[r²SCAN] Sr2CaPbTe4 [P2/m], neutral Pb vacancy defect (Vac_Pb), 32-site supercell: mean outward shift of the defect site's first shell of neighbours = 0.034 Å, largest shift of a host atom = 0.099 Å
[r²SCAN+rVV10] YGaCl4 [C2/m]: bulk modulus = 16 GPa
[PBEsol+D3] NaSrLaF6 [P3], O substituting for F (next to 8 F, 1 La, 1 Na and 2 Sr), 8.33% O: net spin moment of the cell = 1 μB, largest spin moment on one atom = 0.929 μB
[PBEsol] Sc2C3N6 [C2/m], neutral N vacancy (site 2 of 3), 33-atom cell, from the pure elements: defect formation energy = 2.87 eV
[HSE06] RhAuCuZn [F-43m], neutral Zn vacancy defect (Vac_Zn), 32-site supercell: density of states within about 0.4 eV of the Fermi level = 0.244 states/eV per atom
[r²SCAN] Ga2GeO5 [Pnnm], B-on-Ga substitution (B_Ga) (5-fold site), 1 out of 8 (remark: doubtful: a label or description may not fit the structure that was computed): mean distance from the doped site to its 5 nearest neighbours = 1.741 Å
[TM] Hf4S3Se4Te [Pm], neutral Li in an interstitial position (Li_i), 24-atom supercell, referenced to the pure elements (remark: doubtful: it includes the strain energy of another functional's geometry): defect formation energy = -1.52 eV
[PET-OMat-S (machine-learned potential)] HgP2 [Cm]: bulk modulus = 19 GPa
[OFR2] La2Se3(100) [P2_1/m], t_film = 8.2 Å: electron affinity = 3.65 eV
[PBEsol] Cd2Hg2ZnS5(100) [I-4m2], t_film = 8.1 Å: ionization potential = 5.72 eV
[HSE06] Co3NiB4 [Cm]: theoretical band gap = 0.00 eV
[r²SCAN-L] Zr2Co2Zn [C2/m]: density of states within about 0.4 eV of the Fermi level = 0.902 states/eV per atom
[vdW-DF2] Sn2Se3(10-11) [R-3c], t_film = 8.7 Å: density of states within about 0.2 eV of the Fermi level = 0.600 states/eV per atom
[vdW-DF2] Mg2Zr3O8 [C2/m], Sb-on-Zr substitution (Sb_Zr) (site 2 of 2), 1 out of 6 (remark: doubtful): net spin moment of the cell = 0.457 μB, largest spin moment on one atom = 0.114 μB
[rev-vdW-DF2] Ag2In3(100) [C2/m], t_film = 9.0 Å (remark: doubtful: it includes the strain energy of another functional's geometry): surface energy = 0.49 J/m²
[rMS-RPBEl] Mg2La8In(110) [C2/m], t_film = 10.4 Å (remark: doubtful: it includes the strain energy of another functional's geometry): surface energy = 0.81 J/m²